Simulation summary

1. tetragonal Zn2NF [I-42d]: hybrid DFT (HSE06) calculated direct band gap 2.42 eV
2. monoclinic InAlOTe2 [Cm]: hybrid DFT (HSE06) calculated direct band gap 2.66 eV, calculated band gap in the presence of spin-orbit coupling 2.36 eV
3. trigonal MgAs2O6 [P-31m]: hybrid DFT (HSE06) calculated direct band gap 5.61 eV, calculated band gap in the presence of spin-orbit coupling 5.47 eV, ρ 5.02 g/cm3, ΔE vs. competing phases -38 meV/atom
4. monoclinic Ba2Sc2(B2O5)(BO3)2 [C2/c]: hybrid DFT (HSE06) calculated direct band gap 6.01 eV
5. monoclinic ordered AgAu2Ga1.5Al1.5O6 [C2/m], no spin: hybrid DFT (HSE06) calculated direct band gap 1.98 eV
6. orthorhombic MgAl2GeO6 [Imma]: hybrid DFT (HSE06) calculated direct band gap 5.31 eV, ρ 4.25 g/cm3, ΔE vs. competing phases 73 meV/atom
7. cubic Tl6Mo2O9 [Fm-3m]: hybrid DFT (HSE06) calculated direct band gap 2.56 eV, calculated band gap in the presence of spin-orbit coupling 2.35 eV
8. orthorhombic BeSi4O9 [Aem2]: hybrid DFT (HSE06) calculated direct band gap 7.80 eV
9. monoclinic Al2Te2Se [Cc]: hybrid DFT (HSE06) calculated direct band gap 2.92 eV, calculated band gap in the presence of spin-orbit coupling 2.69 eV
10. SrCa(SO4)2 [Pmmn]: hybrid DFT (HSE06) calculated direct band gap 7.80 eV, ρ 3.20 g/cm3, ΔE vs. competing phases 6 meV/atom
11. (SF6)(F2) [R-3]: hybrid DFT (HSE06) calculated direct band gap 7.14 eV
12. zircon-type NbBO4: r2SCANh calculated direct band gap 4.05 eV, calculated band gap in the presence of spin-orbit coupling 4.03 eV, ρ 5.28 g/cm3, ΔE vs. competing phases -57 meV/atom; vs experimental value: density 5.27 g/cm³ (zircon type, X-ray density)
13. Na12Nb4O15(O2) [Cm]: hybrid DFT (HSE06) calculated direct band gap 5.01 eV, calculated band gap in the presence of spin-orbit coupling 5.01 eV, ρ 3.76 g/cm3, ΔE vs. competing phases 49 meV/atom
14. NaSiO(OH)3 [P213]: hybrid DFT (HSE06) calculated direct band gap 6.62 eV
15. orthorhombic LiAgF4 [Cmc2_1]: hybrid DFT (HSE06) calculated direct band gap 3.65 eV, calculated band gap in the presence of spin-orbit coupling 3.48 eV
16. SrLaPrCo2ThO8 [P4mm]: hybrid DFT (HSE06) (remark: 4f levels left out) calculated direct band gap 3.18 eV